Simulation summary

Crystal  Space group  System  lab value  Method  Remark  Result
triclinic BaCu<sub>8</sub>P<sub>4</sub>  P-1  copper-site gold (11-fold site), 1 in every 16 substituted  -  DFT (r2SCAN)  -  unit-cell parameter a 3.884 Å; b lattice parameter 7.453 Å; c 7.487 Å; mean dopant–neighbour distance over the 11 closest atoms 2.694 Å; change in cell volume per atom 2.343 %
Sc3Hf2N4  C2/m  (001) surface, 20.2 Å film  -  r2SCAN+SOC  -  electronic DOS in a window of about ±0.2 eV centered on the Fermi energy 0.400 states/eV per atom
cubic ScZr<sub>6</sub>N<sub>8</sub>  Fm-3m  neutral nitrogen vacancy (5-fold site), 30-site supercell, all Δμ = 0 relative to the elemental phases  -  DFT-PBEsol  -  defect formation enthalpy ΔH<sub>f</sub> 3.40 eV
InAl4P4As  Imm2  -  -  DFT-PBEsol  -  K<sub>0</sub> 80 GPa
cubic CrRh<sub>3</sub>  Pm-3m  rhodium-site arsenic, 1 in every 24 substituted  -  GAM  doubtful: a reported test of magnetic order or of stability may not show what is said of it  total spin moment m<sub>s</sub> of the cell 11.94 μ_B
tetragonal Hf<sub>3</sub>TaFe<sub>4</sub>  P4/mmm  neutral hafnium vacancy (site 2 of 2), 32-site supercell, all Δμ = 0 relative to the elemental phases  -  TM  doubtful: it includes the strain energy of another functional's geometry  defect formation enthalpy ΔH<sub>f</sub> 4.72 eV
tetragonal Y<sub>4</sub>Pt<sub>4</sub>GaSn  P4/m  -  -  PET-OMAD-S (machine-learned potential)  -  K<sub>0</sub> 104 GPa
HfRu3C  Pm-3m  neutral Ru vacancy, 40-atom cell  -  r2SCAN+SOC  -  electronic DOS in a window of about ±0.4 eV centered on the Fermi energy 0.335 states/eV per atom
tetragonal Ta<sub>2</sub>VMo<sub>3</sub>(1 0 1) slab  P4/mmm  thickness t = 11.9 Å  -  DFT (r2SCAN)  -  average nearest-neighbour interatomic distance 2.640 Å; film thickness (nucleus to nucleus) 10.68 Å; minimum atomic pair distance r<sub>min</sub> 2.468 Å
monoclinic CuNiO<sub>2</sub>  C2/m  -  CuNiO2 (phase not stated): band gap = 2.4 eV (sol-gel film on p-Si)  EV93  -  theoretical energy band gap 0.00 eV
orthorhombic ordered PbS<sub>0.5</sub>Se<sub>0.5</sub>(0 1 0) slab  Fmmm  thickness t = 15.0 Å  -  hybrid DFT (HSE06)  doubtful: it includes the strain energy of another functional's geometry  surface energy σ 0.19 J/m^2
tetragonal LaPtAuSi<sub>2</sub>(1 0 0) slab  P4/nmm  thickness t = 8.6 Å  -  AM05  -  electronic DOS in a window of about ±0.2 eV centered on the Fermi energy 0.572 states/eV per atom
MgYPt2  P4/mmm  -  -  hybrid DFT (HSE06)  -  electronic DOS in a window of about ±0.2 eV centered on the Fermi energy 0.213 states/eV per atom
tetragonal AgCuAl<sub>2</sub>Se<sub>4</sub>(1 0 0) slab  I-42m  thickness t = 8.4 Å  -  DFT-PBEsol  -  IP 5.49 eV
A15 Nb<sub>3</sub>Ir  -  -  -  DFT (r2SCAN)  -  electronic DOS in a window of about ±0.4 eV centered on the Fermi energy 0.697 states/eV per atom
HfTa<sub>2</sub>Mn<sub>3</sub>  -  (110) surface slab, thickness t ≈ 9 Å  -  EV93  -  electronic DOS in a window of about ±0.2 eV centered on the Fermi energy 0.771 states/eV per atom; spin polarization around the Fermi energy -45.22 %; largest local spin magnetic moment μ<sub>spin</sub> 2.132 μ_B